First-principles data

gaseous Co(EtCp)(OH) (name: (ethylcyclopentadienyl)(hydroxo)cobalt) was studied in ωB97M-V//ωB97X-D3(BJ) (remark: not checked against measurements), where its vertical electron affinity equals 0.72 eV, its adiabatic electron affinity equals 0.95 eV and its anion vertical detachment energy equals 1.00 eV. Within CCSD(T)//ωB97X-D3(BJ), gaseous MoCl5(NH2) (name: amidopentachloromolybdenum) (remark: not checked against measurements) is found to have a vertical electron affinity of 3.92 eV and an adiabatic electron affinity of 4.36 eV.